Simulation summary

Task: estimate the r2SCAN result for ErPtAs in P6$_{3}$/mmc.
Answer: density 12.35 g/cm³, energy above competing phases 14 meV/atom and states at Fermi level 0.21 per eV per atom

Q: What does r2SCAN+rVV10 give for RuSi$_{2}$ in Cmce?
A: The density is 6.28 g/cm³, the energy above competing phases is -47 meV/atom and the cohesive energy is 6.01 eV/atom.

Task: estimate the r2SCAN result for Ca2Rh3Ga9 in C2/c.
Answer: density 7.20 g/cm³, energy above competing phases -34 meV/atom, cohesive energy 3.94 eV/atom and states at Fermi level 0.35 per eV per atom

Task: estimate the r2SCAN result for Pb2TeS in R-3m.
Answer: density 7.80 g/cm³, energy above competing phases 24 meV/atom and cohesive energy 3.27 eV/atom

Task: estimate the r2SCAN result for Ti$_{3}$GaC in Pm$\bar{3}$m.
Answer: density 5.25 g/cm³, cohesive energy 5.61 eV/atom and states at Fermi level 0.56 per eV per atom

Q: What does r2SCAN give for Ti$_{9}$C$_{2}$O$_{4}$ in P$\bar{3}$c1?
A: The density is 5.06 g/cm³, the energy above competing phases is 66 meV/atom, the cohesive energy is 6.39 eV/atom and the states at Fermi level is 0.45 per eV per atom.

Task: estimate the r2SCAN result for Ca$_{3}$Zn$_{2}$Ga$_{3}$ in Cmcm.
Answer: density 4.33 g/cm³, energy above competing phases 22 meV/atom, cohesive energy 2.69 eV/atom and states at Fermi level 0.54 per eV per atom

Q: What does r2SCAN+U give for NaNi2O4 in P2/m?
A: The density is 4.46 g/cm³.

Q: What does r2SCAN+rVV10 give for Ba$_{7}$Sb$_{3}$O$_{2}$ in I4/mmm?
A: The density is 5.52 g/cm³, the energy above competing phases is 15 meV/atom, the cohesive energy is 4.26 eV/atom and the states at Fermi level is 0.40 per eV per atom.

Task: estimate the r2SCAN result for BaAu$_{2}$Sb$_{2}$ in P2$_{1}$/m.
Answer: density 9.62 g/cm³, energy above competing phases -8 meV/atom, cohesive energy 3.47 eV/atom and states at Fermi level 0.38 per eV per atom

Task: estimate the r2SCAN+rVV10 result for Cu3AsTe4 in I-42m.
Answer: density 6.17 g/cm³, energy above competing phases 10 meV/atom, cohesive energy 3.21 eV/atom and states at Fermi level 0.28 per eV per atom

Task: estimate the r2SCAN+rVV10 result for S$_{4}$N$_{2}$ in P4$_{2}$nm.
Answer: density 2.23 g/cm³, energy above competing phases 439 meV/atom and cohesive energy 3.23 eV/atom
As measured, S4N2 (phase not stated) has a density of 2.21 g/cm³.

Task: estimate the r2SCAN result for In$_{4}$AsTe$_{3}$ in I4/mmm.
Answer: density 6.72 g/cm³, energy above competing phases 136 meV/atom, cohesive energy 2.73 eV/atom and states at Fermi level 0.33 per eV per atom

Task: estimate the r2SCAN result for Co4Au5 in I4/mmm.
Answer: density 15.05 g/cm³, energy above competing phases 188 meV/atom, cohesive energy 3.81 eV/atom and states at Fermi level 0.61 per eV per atom

Q: What does r2SCAN give for KSbO$_{2}$ in C2/c?
A: The density is 4.27 g/cm³, the energy above competing phases is -38 meV/atom and the cohesive energy is 3.90 eV/atom.

Q: What does r2SCAN give for NiGa$_{14}$AlO$_{24}$ in P1?
A: The density is 5.76 g/cm³, the energy above competing phases is 22 meV/atom and the cohesive energy is 4.98 eV/atom.

Q: What does r2SCAN+rVV10 give for AgSnTe$_{2}$ in R$\bar{3}$m?
A: The density is 7.35 g/cm³, the energy above competing phases is -26 meV/atom, the cohesive energy is 3.12 eV/atom and the states at Fermi level is 0.22 per eV per atom.

Q: What does r2SCAN+rVV10 give for chalcopyrite LiGaTe2 in I-42d?
A: The density is 4.67 g/cm³, the energy above competing phases is -20 meV/atom and the cohesive energy is 3.13 eV/atom.

Q: What does r2SCAN give for HfZr$_{5}$N$_{4}$ in C2/m?
A: The density is 7.93 g/cm³, the energy above competing phases is 52 meV/atom, the cohesive energy is 6.97 eV/atom and the states at Fermi level is 0.46 per eV per atom.

Q: What does r2SCAN give for W$_{15}$NiRu$_{48}$ in Fmm2?
A: The density is 14.23 g/cm³, the energy above competing phases is 8 meV/atom, the cohesive energy is 6.71 eV/atom and the states at Fermi level is 0.92 per eV per atom.

Task: estimate the r2SCAN+rVV10 result for CaGa2S4 in Cccm.
Answer: density 3.36 g/cm³, energy above competing phases 18 meV/atom and cohesive energy 4.25 eV/atom

Task: estimate the r2SCAN result for Zr$_{2}$O in P$\bar{3}$1m.
Answer: density 6.91 g/cm³, energy above competing phases -3 meV/atom, cohesive energy 6.73 eV/atom and states at Fermi level 0.33 per eV per atom

Task: estimate the r2SCAN+rVV10 result for MnAl$_{2}$Si in P4$_{2}$/mnm.
Answer: density 3.78 g/cm³, energy above competing phases 96 meV/atom and cohesive energy 4.11 eV/atom

Q: What does r2SCAN+rVV10 give for WB$_{4}$ in P6$_{3}$/mmc?
A: The density is 9.17 g/cm³, the energy above competing phases is 0 meV/atom, the cohesive energy is 6.97 eV/atom and the states at Fermi level is 0.09 per eV per atom.